| crystal | case | method | remark | 0 K formation energy E_form relative to wurtzite bulk (P63mc) and H2O(g) [meV per cation] |
|---|---|---|---|---|
| freestanding (10-10)-oriented film of wurtzite AlN (P63mc, 6 cation layers thick) | 2×1 slab model with a 31 Å² cross section, 3 H2O added to each of its two faces | LDA on r2SCAN+rVV10 geometries | not checked against measurements | -307.2 |
| freestanding (10-10)-oriented film of wurtzite GaN (P63mc, 6 cation layers thick) | 2×1 slab model with a 33 Å² cross section, 1 H2O added to each of its two faces | one-shot HSE06 on r2SCAN+rVV10 orbitals and geometries | not checked against measurements | 111.9 |